NaFeAs2O7 (C2) was studied in r2SCAN+U, where its volume equals 12.3 Å³ per atom.